Simulation summary

Task: estimate the rev-vdW-DF2 result for atomic Pt adsorbed on Si-terminated PtSi(011) (axes b < a < c) precovered with 10.1 Si per nm² (1.58 nm² cell) (remark: the surface itself rearranges).
Answer: shortest bond from adsorbate Pt to surface Si 2.32 Å and shortest bond from adsorbate Pt to surface Pt 2.82 Å

Task: estimate the PBEsol on HSE06 geometries result for a W–F defect pair (WHf–FO) in ordered Hf0.5Zr0.5O2 (Pc, no. 7) (polar orthorhombic phase, Hf and Zr in alternate (001) planes, charge -1, spin 1, on the O site with 2 Hf and 1 Zr at a mean 2.11 Å, about C1 symmetry, nucleus: Zr with 7 O at 2.07 to 2.34 Å and 1 W at 2.81 Å, 2.81 Å from the atom with the most spin) (remark: hardly checked against measurements for such a metal; the isotropic part is numerically unsure by about 3 MHz; the isotropic part lacks core polarization).
Answer: isotropic ⁹¹Zr hyperfine coupling a 1.99 MHz

Task: estimate the DFT-LDA result for antipolar orthorhombic (Pbca) HfO2 with S on 3.12% of the anion sites (Hf32O62S2 supercell, zero stress) (remark: not checked against measurements).
Answer: energy relative to the polar Pca21 phase -25.1 meV per formula unit

Task: estimate the r2SCAN molecular dynamics result for the recoil ejection of AlF from the surface of fluorinated α-Al2O3(0001), with 15.3 bridging F per nm², then modified (O replaced by 2 F: 2.2 per nm²) (single trajectory, 13.36 eV kick to the whole AlF group along the outward normal (4 Al-F surface bonds, Al 1.34 Å below the topmost atom), 1.37 nm² cell at 0 K, fragment taken as the kicked atoms with the ligands they carried, less any lost on the way).
Answer: force pulling the departing fragment back (at 77.43 fs) 2.13 eV/Å, force pulling the departing fragment back (at 97.37 fs) 0.09 eV/Å and force pulling the departing fragment back (at 118.1 fs) 1.44 eV/Å

Q: What does r2SCAN ΔSCF on r2SCAN+rVV10 geometries give for a C atom (in C6H18N3Sn; bonded to 3 H and N; one of 6 alike) of the adsorbed product of the step N-H* + Sn(NMe2)4 → N-Sn(NMe2)3* + HNMe2 on α-cristobalite SiO2(101) with 4.9 NH2 per nm² (coverage 0.61 per nm²) (remark: its lab check passed, but had no case like this; one of several forms of this termination; the surface is metastable, as it has a lower form; the product may have lower forms)?
A: The core-level C 1s binding energy (from the vacuum level of the adsorbate-free surface, calibrated to one measured line) is 290.17 eV.

Task: estimate the HSE06 + one-dimensional multiphonon theory result for S on As's site next to interstitial H in zinc-blende GaAs (F-43m) (net spin 0 μB at charge +2 and 1 μB at charge +1, in a metastable form at charge +1) (remark: one charge is never the lowest (negative U); the pair isn't bound at some charges; such values missed their lab check badly, and real capture can be far faster).
Answer: direct multiphonon capture cross-section at 300 K (hole capture at charge +1) 3.1e-19 cm², direct multiphonon capture cross-section at 150 K (hole capture at charge +1) 4.3e-21 cm², direct multiphonon capture cross-section at 450 K (hole capture at charge +1) 2.6e-18 cm², direct multiphonon capture coefficient at 300 K (hole capture at charge +1) 4.8e-12 cm³/s and activation energy of the capture cross-section near 300 K (hole capture at charge +1) 0.15 eV

Q: What does r2SCAN on r2SCAN+rVV10 geometries give for one Ar atom in MgSiO3 glass (lowest-energy interstitial site of one cell, centre 2.47 Å from the nearest pristine host atom, shortest contact with the host Ar···O 2.74 Å) (remark: not checked against measurements; a learned potential made the glass; bonds of the glass change)?
A: The solution energy (from the free gas, negative if bound) is 0.67 eV.

Task: estimate the result of a mean-field microkinetic model on optB88-vdW//rev-vdW-DF2 (worse than guessing on published processes) for thermal ALD, film: Mo5Si3, starting surface: Mo5Si3(110), Si-terminated, pulse sequence: MoF5, SiH2I2 (doses: 10 Pa for 2 s then 100 Pa for 10 s, with 5 s purges) (remark: this model missed its lab check; growth from the precursor alone may be false; some by-products' volatility is assumed; saturation is unsure, as dense layers rebuild the surface; no growth of Mo5Si3; that may be false, as this functional puts deposition too far uphill).
Answer: net Mo growth per cycle (100 °C) 0.00 atoms/nm² and net Si growth per cycle (100 °C) 0.00 atoms/nm²